Zr3TaN2(100) surface (Cmcm), t_film = 11.4 Å | r²SCAN | surface energy per unit area 2.38 J m⁻²
ScTi2Al4 (I4/mmm), neutral H_i, 28-atom supercell, elemental reference states | HSE (remark: doubtful: it includes the strain energy of another functional's geometry) | E_form -0.53 eV
Al6P5Sb (C2), (100) surface, 11.8 Å film | HSE | surface energy per unit area 0.96 J m⁻²
Ta3RuSe8 (Cm) | OFR2 | N(E) within ~0.4 eV of E_F 0.449 states/eV per atom
Cu2ZnO3(100) surface (Pmmn), t_film = 5.9 Å | r²SCAN | mean distance to the closest neighbouring atom 1.886 Å | vertical distance between the film's topmost and bottommost nuclei 4.041 Å | shortest interatomic distance d_min 1.828 Å
Cs2PdI2Cl4(100) surface (I4/mmm), t_film = 4.0 Å | HSE | surface energy per unit area 0.12 J m⁻²
CaBiO2Cl(001) surface (P21/m), t_film = 14.9 Å | SCAN+rVV10 (remark: doubtful: it includes the strain energy of another functional's geometry) | surface energy per unit area 0.85 J m⁻²
beta-Y2Si2O7, Au_Si, 1/6 substitution | r²SCAN | substitutional energy 12.12 eV
Sn8Bi2As3P (Pm) | MACE-MPA-0 (machine-learned potential) | heat of formation 0.00 eV/atom
Pb7SnS8 (I4/mmm), Sb_Pb (site 1 of 2), 1/14 substitution | r²SCAN | lattice parameter along the a axis 8.453 Å | cell parameter along the c axis 11.98 Å | average bond length at the dopant site (6 nearest neighbors) 2.932 Å | change in cell volume per atom 1.228 %
Cd2OS (Pnma), neutral Cd_i, supercell size: 32 atoms | HSE | calculated largest energy gap near the Fermi level 0.624 eV | calculated HOMO-LUMO gap 0.624 eV | total spin moment m_s of the cell 0.000 Bohr magnetons | maximum local spin moment 0.000 Bohr magnetons
CaZnHf2N4 (Cmcm), Li_Zn, 1/4 substitution | HSE (remark: doubtful: it includes the strain energy of another functional's geometry) | substitutional energy 0.24 eV
LaScNi10 (Pmmm), neutral V_Ni (site 5 of 5), 24-atom supercell, elemental reference states | r²SCAN | E_form 1.70 eV
Ba2N2At (P-1), La_Ba, 1/12 substitution | r²SCAN | N(E) within ~0.4 eV of E_F 0.359 states/eV per atom
monoclinic FeAsO4(010) surface, t_film = 12.2 Å | r2SCAN+rVV10 (remark: not the ground state) | magnetization M 0.83 Bohr magnetons per atom
Zr2NiZn3, (10-10) film, about 9 Å thick (on the ordered crystal's own axes), with Li for the outermost Zn | HSE12 | N(E) within ~0.2 eV of E_F 0.384 states/eV per atom | spin polarization P close to the Fermi level 6.37 % | maximum local spin moment 0.809 Bohr magnetons
Pt3Sn4(001) surface (C2/m), t_film = 10.8 Å | r2SCAN+SOC | surface energy per unit area 0.85 J m⁻²
Ti2Al (I4/mmm), neutral H_i, Ti-rich limit, 27-atom supercell | vdW-DF3-opt2 (remark: doubtful: it includes the strain energy of another functional's geometry) | E_form -0.69 eV
K2NaNbSe4 (I-42m), (100) surface, 12.0 Å film | r²SCAN | electron affinity 3.93 eV
ScAg2GaS4 (I-4), Pb_Ga, 1/5 substitution | GGA-PBEsol | total spin moment m_s of the cell 0.995 Bohr magnetons | maximum local spin moment 0.113 Bohr magnetons
K2NaCrH6(110) surface (Fm-3m), t_film = 8.5 Å | r²SCAN | vertical distance between the film's topmost and bottommost nuclei 7.996 Å | shortest interatomic distance d_min 1.697 Å
Si13C (Imm2), neutral Si vacancy (site 4 of 7), 28-atom cell | HSE (remark: doubtful: the moment doesn't fit the electron count, so bands are partly filled on this k-mesh) | calculated HOMO-LUMO gap 0.000 eV | total spin moment m_s of the cell 1.25 Bohr magnetons | maximum local spin moment 0.196 Bohr magnetons
BaMn3As3 (P63/m) | optB88-vdW | N(E) within ~0.4 eV of E_F 0.788 states/eV per atom | spin polarization P close to the Fermi level 28.13 % | maximum local spin moment 0.373 Bohr magnetons
Cs2Lu2Bi2S (I4/mmm), neutral V_Cs, supercell size: 35 atoms | r²SCAN | average outward movement of the atoms coordinating the defect site -0.030 Å | maximum atomic displacement in the host lattice 0.120 Å
Ca4H7F (P-43m) | HSE | atomic volume 13.4 Å³/atom
Ag4ZnCdSi2S4Se4 (P1) | GGA-PBEsol | atomic volume 22.4 Å³/atom
Ta2Pt(100) surface (I4/mcm), t_film = 12.7 Å | mTASK | work function 3.17 eV
NiTeS (P3m1), freestanding sheet, 1-layer slab | rVV10 | heat of formation -0.07 eV/atom
CoCNO2H5Cl2 (C2/c), neutral Cl vacancy, 48-atom cell | rVV10 (remark: doubtful: the cell isn't fully relaxed) | total spin moment m_s of the cell 11 Bohr magnetons | maximum local spin moment 2.416 Bohr magnetons
Zn3V2O8 (R-3m) | GGA-PBEsol | orientationally averaged electronic relative permittivity ε_r,∞ 4.852 | isotropically averaged refractive index n(λ → ∞) 2.203 | linear birefringence (e-ray index minus o-ray index) 0.047
SrCaCu2F8 (I-4) | LDA+U | maximum local spin moment 0.777 Bohr magnetons
Ti3TaAl2N2 (P3m1) | SCAN+rVV10 | N(E) within ~0.4 eV of E_F 0.402 states/eV per atom